Simulation summary

With r²SCAN, we obtain for In2Ga2N3As (P3m1, #156) a density of states within about 0.2 eV of the Fermi level of 0.069 states/eV per atom. Calculations on cubic perovskite KMnCl3 (pressurized to 1 GPa) with DD-r2SCANH yield a largest spin moment on one atom of 4.570 μB. Experiment gives KMnCl3 (β, Pnma) at ambient pressure an ordered moment of 3.78 μB (for Mn, spiral magnetic structure). With HSE06+D3(BJ), we obtain for ZrTeSe2 (Pm) (on the lattice of ZrTeS2) a calculated band gap of 0.00 eV. Calculations on Pd3Ni4 (Immm, #71) with MVS yield a density of states within about 0.2 eV of the Fermi level of 1.542 states/eV per atom, a spin polarisation near the Fermi level of -85.66 % and a largest spin moment on one atom of 0.868 μB. With LDA, we obtain for CaZnAsI (R-3m, #166) (strained +5.4% in shear between [1-100] and [0001]) a hole mass (harmonic mean over directions) of 0.272 m_e, an energy relative to the unstrained cell of 1.514 meV/atom and a shear stress of 0.209 GPa. Calculations on Pt4PdNi5 (P4/mmm, #123) with PBEsol yield a shear modulus (Hill average) of 102.2 GPa, a Young's modulus (Hill average) of 268.9 GPa, an elastic constant C11 of 400.2 GPa, an elastic constant C12 of 153.5 GPa, an elastic constant C13 of 196.2 GPa and an elastic constant C33 of 300.6 GPa. With r²SCAN, we obtain for CdRh2Se4 (C2/m) a density of 6.948 g/cm³, a mean distance to the nearest neighbour of 2.542 Å, a lattice constant a of 13.93 Å, a lattice constant b of 3.755 Å, a lattice constant c of 6.540 Å and a β of the conventional cell of 117.6 °. Calculations on WP2 (Cmc21, #36) (strained +2.4% in shear between [100] and [001]) with r²SCAN yield a mean distance to the nearest neighbour of 2.259 Å, a shortest distance from P to its first shell of neighbours of 2.152 Å and a longest distance from P to its first shell of neighbours of 2.152 Å. With vdW-DF-cx, we obtain for WMn4Al (F-43m, #216) a density of states within about 0.2 eV of the Fermi level of 1.377 states/eV per atom and a spin polarisation near the Fermi level of -0.05 %. Calculations on Ni2Ge (P-62m, #189) (biaxially strained by +2% in the (0001) plane, cell otherwise fixed) with PET-OMat-S (machine-learned potential) yield an energy relative to the unstrained cell of 11.56 meV/atom and a mean in-plane stress, positive in tension of 7.352 GPa. With SevenNet-l3i5 (machine-learned potential), we obtain for NaAgGaAlO4 (C2) a transverse speed of sound in a polycrystal of 2.608 km/s and an elastic Debye temperature of 367.7 K. Calculations on Ca3Y (P4/nmm) with HSE06 yield a calculated band gap of 0.00 eV.